Crystal; Space group; Functional; Density [g/cc]
KVMoO6; Cm; DFT (PBEsol); 3.73